First-principles data

Compound & Case & Method & Remark & CQ(⁶⁹Ga) [MHz] \\
\hline
α-gallium(III) nitride & substitutional lead impurity at the gallium site, charge 0, spin 1/2, about C3v symmetry, nucleus: Ga with 4 N at 1.92 to 1.96 Å, 3.96 Å from the atom with the most spin, mean of 6 alike & r2SCAN on HSE06 geometries & the sign means little, as η is near 1 & -5.77 \\